ordered SnTe0.2Se0.8 (C2/m, monoclinic), electron transport; r2SCAN with spin–orbit coupling (remark: The undoped crystal's own electrons and holes change the coefficient by 10 μV/K or more up to 10¹⁸ per cm³ at 300 K, up to 10¹⁹ at 600 K and up to 10²⁰ at 900 K, and the second set's often at heavier doping and lower temperature too. Those values hang on the gap, and on giving electrons and holes the same relaxation time. r2SCAN usually makes a gap too narrow. HSE06 gives these bands a gap of 0.14 eV); (S²σ/τ)_max at T = 900 K 92 ×10¹⁰ W/(m K² s)
bridgmanite (magnesium metasilicate), Al-for-Si substitution (Al_Si), growth conditions most conducive to defect formation; r2SCAN with HSE06 band edges (remark: further charges may be stable); formation energy (charge 0, Fermi level at VBM) 1.03 eV
C10H10Cl2HgN6O2 (P-1, triclinic); r2SCAN+rVV10; EFG tensor eigenvalue V_zz for Hg -21.1 ×10²¹ V/m²; mercury electric field gradient (EFG) asymmetry parameter 0.61; Hg quadrupolar coupling constant C_Q (absolute value) 198 MHz; highest pure quadrupole resonance frequency of mercury 105 MHz
AuK2Br2Cl2 (Fmmm, orthorhombic); r2SCAN+rVV10; Au quadrupolar coupling constant C_Q (absolute value) 283 MHz; highest pure quadrupole resonance frequency of gold 142 MHz